Calculated properties

## Ge, substitutional S (S(Ge)), charge +2, no free-carrier scattering, 1e20 defects/cm³
HSE06 (partly with r²SCAN force constants) + T-matrix and Boltzmann transport results
remark: the same calculation in r2SCAN missed its lab check on dopants that give free carriers; from a small supercell, whose images affect the defect strongly
average mass-only phonon-defect scattering rate at 0.5 THz: 0.0032 ns⁻¹
average mass-only phonon-defect scattering rate at 1 THz: 0.054 ns⁻¹
average mass-only phonon-defect scattering rate at 1.5 THz: 0.32 ns⁻¹
average mass-only phonon-defect scattering rate at 2 THz: 2.1 ns⁻¹
average mass-only phonon-defect scattering rate at 3 THz: 13 ns⁻¹
average mass-only phonon-defect scattering rate at 4 THz: 17 ns⁻¹

## GaN, Co substitutional on Ga (Co(Ga)), charge +2, no free-carrier scattering, 1e20 defects/cm³
r²SCAN + T-matrix and Boltzmann transport results
remark: this method missed its lab check on dopants that give free carriers; the change in the bonds probably reaches beyond the atoms calculated
average mass-only phonon-defect scattering rate at 1 THz: 0.0011 ns⁻¹
average mass-only phonon-defect scattering rate at 1.5 THz: 0.0056 ns⁻¹
average mass-only phonon-defect scattering rate at 2 THz: 0.019 ns⁻¹
average mass-only phonon-defect scattering rate at 3 THz: 0.11 ns⁻¹
average mass-only phonon-defect scattering rate at 4 THz: 0.56 ns⁻¹
average mass-only phonon-defect scattering rate at 6 THz: 3.8 ns⁻¹

## ZnInGaO4 [#160], Co substitutional on Zn (Co(Zn)), ordered model, neutral, 3 unpaired electrons, 1e20 defects/cm³
PBEsol (partly with r²SCAN force constants) + T-matrix and Boltzmann transport results
remark: the same calculation in r2SCAN missed its lab check; leaves out scattering by the defect's spin or reorientation; the real, disordered material conducts heat much less well; sensitive to a small gap between the defect's levels
average mass-only phonon-defect scattering rate at 0.5 THz: 5.7e-05 ns⁻¹
average mass-only phonon-defect scattering rate at 1 THz: 0.0010 ns⁻¹
average mass-only phonon-defect scattering rate at 1.5 THz: 0.0061 ns⁻¹
average mass-only phonon-defect scattering rate at 2 THz: 0.026 ns⁻¹
average mass-only phonon-defect scattering rate at 3 THz: 0.40 ns⁻¹
average mass-only phonon-defect scattering rate at 4 THz: 1.5 ns⁻¹

## 4H-SiC [#186], Ta substitutional on C (Ta(C)), 4H polytype, quasi-cubic (k) C site, charge +2, 1 unpaired electron, Ta relaxed off the site, no free-carrier scattering, 1e20 defects/cm³
PBEsol (partly with r²SCAN force constants) + T-matrix and Boltzmann transport results
remark: the same calculation in r2SCAN missed its lab check on dopants that give free carriers; leaves out scattering by the defect's spin or reorientation; from a small supercell, whose images affect the defect strongly
average mass-only phonon-defect scattering rate at 2 THz: 5.0 ns⁻¹
average mass-only phonon-defect scattering rate at 3 THz: 69 ns⁻¹
average mass-only phonon-defect scattering rate at 4 THz: 760 ns⁻¹
average mass-only phonon-defect scattering rate at 6 THz: 120 ns⁻¹
average mass-only phonon-defect scattering rate at 8 THz: 60 ns⁻¹
average mass-only phonon-defect scattering rate at 12 THz: 86 ns⁻¹

## GaSb, Mn substitutional on Ga (Mn(Ga)), charge -1, 5 unpaired electrons, no free-carrier scattering, 1e20 defects/cm³
PBEsol (partly with r²SCAN force constants) + T-matrix and Boltzmann transport results
remark: the same calculation in r2SCAN missed its lab check on dopants that give free carriers; leaves out scattering by the defect's spin or reorientation; the host's gap nearly or wholly closes in this functional
average mass-only phonon-defect scattering rate at 0.5 THz: 0.0010 ns⁻¹
average mass-only phonon-defect scattering rate at 1 THz: 0.028 ns⁻¹
average mass-only phonon-defect scattering rate at 1.5 THz: 0.57 ns⁻¹
average mass-only phonon-defect scattering rate at 2 THz: 0.91 ns⁻¹
average mass-only phonon-defect scattering rate at 3 THz: 0.14 ns⁻¹

## corundum-type Ga2O3, As substitutional on O (As(O)), charge +5, As relaxed off the site, like an interstitial beside a vacancy, no free-carrier scattering, 1e20 defects/cm³
r²SCAN + T-matrix and Boltzmann transport results
remark: this method missed its lab check on dopants that give free carriers; rough, as a distortion around the defect is nearly unstable
average mass-only phonon-defect scattering rate at 1.5 THz: 0.18 ns⁻¹
average mass-only phonon-defect scattering rate at 2 THz: 0.61 ns⁻¹
average mass-only phonon-defect scattering rate at 3 THz: 4.1 ns⁻¹
average mass-only phonon-defect scattering rate at 4 THz: 12 ns⁻¹
average mass-only phonon-defect scattering rate at 6 THz: 18 ns⁻¹
average mass-only phonon-defect scattering rate at 8 THz: 18 ns⁻¹

## cubic In2O3, B substitutional on In (B(In)), C2-symmetric In site, charge +2, B relaxed off the site, no free-carrier scattering, 1e20 defects/cm³
PBEsol (partly with r²SCAN force constants) + T-matrix and Boltzmann transport results
remark: the same calculation in r2SCAN missed its lab check on dopants that give free carriers
average mass-only phonon-defect scattering rate at 0.5 THz: 0.014 ns⁻¹
average mass-only phonon-defect scattering rate at 1 THz: 0.20 ns⁻¹
average mass-only phonon-defect scattering rate at 1.5 THz: 0.92 ns⁻¹
average mass-only phonon-defect scattering rate at 2 THz: 2.7 ns⁻¹
average mass-only phonon-defect scattering rate at 3 THz: 11 ns⁻¹
average mass-only phonon-defect scattering rate at 4 THz: 34 ns⁻¹

## AlN, Ti substitutional on Al (Ti(Al)), charge -1, 2 unpaired electrons, no free-carrier scattering, 1e20 defects/cm³
HSE06 (partly with r²SCAN force constants) + T-matrix and Boltzmann transport results
remark: the same calculation in r2SCAN missed its lab check on dopants that give free carriers; leaves out scattering by the defect's spin or reorientation
average mass-only phonon-defect scattering rate at 2 THz: 0.075 ns⁻¹
average mass-only phonon-defect scattering rate at 3 THz: 0.44 ns⁻¹
average mass-only phonon-defect scattering rate at 4 THz: 1.7 ns⁻¹
average mass-only phonon-defect scattering rate at 6 THz: 22 ns⁻¹
average mass-only phonon-defect scattering rate at 8 THz: 41 ns⁻¹
average mass-only phonon-defect scattering rate at 12 THz: 32 ns⁻¹

## wurtzite ZnO [P63mc], Au on Zn's site, charge +1, Au relaxed off the site, no free-carrier scattering, 1e20 defects/cm³
PBEsol (partly with r²SCAN force constants) + T-matrix and Boltzmann transport results
remark: the same calculation in r2SCAN missed its lab check on dopants that give free carriers; sensitive to a small gap between the defect's levels
average mass-only phonon-defect scattering rate at 1.5 THz: 12 ns⁻¹
average mass-only phonon-defect scattering rate at 2 THz: 97 ns⁻¹
average mass-only phonon-defect scattering rate at 3 THz: 28 ns⁻¹
average mass-only phonon-defect scattering rate at 4 THz: 23 ns⁻¹

## GaAs, Nb substitutional on Ga (Nb(Ga)), charge +1, 1 unpaired electron, no free-carrier scattering, 1e20 defects/cm³
r²SCAN + T-matrix and Boltzmann transport results
remark: this method missed its lab check on dopants that give free carriers; leaves out scattering by the defect's spin or reorientation; sensitive to a small gap between the defect's levels
average mass-only phonon-defect scattering rate at 0.5 THz: 0.0012 ns⁻¹
average mass-only phonon-defect scattering rate at 1 THz: 0.026 ns⁻¹
average mass-only phonon-defect scattering rate at 1.5 THz: 0.24 ns⁻¹
average mass-only phonon-defect scattering rate at 2 THz: 2.3 ns⁻¹
average mass-only phonon-defect scattering rate at 3 THz: 3.4 ns⁻¹
average mass-only phonon-defect scattering rate at 4 THz: 0.63 ns⁻¹

## InN, C substitutional on In (C(In)), charge +1, C relaxed off the site, no free-carrier scattering, 1e20 defects/cm³
PBEsol (partly with r²SCAN force constants) + T-matrix and Boltzmann transport results
remark: the same calculation in r2SCAN missed its lab check on dopants that give free carriers; from a small supercell, whose images affect the defect strongly; the host's gap nearly or wholly closes in this functional
average mass-only phonon-defect scattering rate at 0.5 THz: 0.017 ns⁻¹
average mass-only phonon-defect scattering rate at 1 THz: 0.24 ns⁻¹
average mass-only phonon-defect scattering rate at 1.5 THz: 1.1 ns⁻¹
average mass-only phonon-defect scattering rate at 2 THz: 3.1 ns⁻¹
average mass-only phonon-defect scattering rate at 3 THz: 23 ns⁻¹
average mass-only phonon-defect scattering rate at 4 THz: 54 ns⁻¹

## ZnSe, H substitutional on Se (H(Se)), charge +1, H relaxed off the site, no free-carrier scattering, 1e20 defects/cm³
PBEsol (partly with r²SCAN force constants) + T-matrix and Boltzmann transport results
remark: the same calculation in r2SCAN missed its lab check on dopants that give free carriers
average mass-only phonon-defect scattering rate at 0.5 THz: 0.026 ns⁻¹
average mass-only phonon-defect scattering rate at 1 THz: 0.45 ns⁻¹
average mass-only phonon-defect scattering rate at 1.5 THz: 2.8 ns⁻¹
average mass-only phonon-defect scattering rate at 2 THz: 13 ns⁻¹
average mass-only phonon-defect scattering rate at 3 THz: 36 ns⁻¹

## InAs, Mo substitutional on In (Mo(In)), charge +1, 2 unpaired electrons, no free-carrier scattering, 1e20 defects/cm³
r²SCAN + T-matrix and Boltzmann transport results
remark: this method missed its lab check on dopants that give free carriers; leaves out scattering by the defect's spin or reorientation; the host's gap nearly or wholly closes in this functional
average mass-only phonon-defect scattering rate at 0.5 THz: 0.0017 ns⁻¹
average mass-only phonon-defect scattering rate at 1 THz: 0.049 ns⁻¹
average mass-only phonon-defect scattering rate at 1.5 THz: 0.98 ns⁻¹
average mass-only phonon-defect scattering rate at 2 THz: 1.6 ns⁻¹